First-principles data

| compound | symmetry | case | theory | volume [Å³/atom] |
|---|---|---|---|---|
| InAl₃P₂As₂ | Cmm2, No. 35 | - | DFT (PBEsol) | 22.8 |
| PbSn₃S₄ | Cmmm, No. 65 | - | DFT (PBEsol) | 24.1 |
| InGaTe₂ | P3m1, No. 156 | -2.4% biaxial strain in the (0001) plane | PET-OMat-S+D3(BJ) (machine-learned potential) | 31.3 |
| K2CdSnS4 | C2 | -0.8% uniaxial strain along [010] | AM05 | 29.1 |
| HfTiGe₂Te₂ | P4mm, No. 99 | - | rMS-RPBEl | 20.1 |
| Zn₂SO | P4̄m2, No. 115 | - | WC | 15.1 |
| Mg₂BN₂I | C2/c, No. 15 | - | PBEsol+SOC | 16.3 |
| TaW₅ | P3̄m1, No. 164 | - | EAM (force field) | 16.1 |